{"compound": "orthorhombic ZrWMo2S8", "space_group": "Pmm2", "system": "ε_[100] = -1%, uniaxial", "method": "GFN1-xTB (tight binding)", "remark": "doubtful: it relaxed to a cell whose proportions differ from the given one's by over 8%", "mean density of states in a window of roughly ±0.4 eV centred on EF [states/eV per atom]": 0.333, "strain energy [meV per atom]": 0.682, "axial stress under uniaxial loading (tensile positive) [GPa]": -1.302}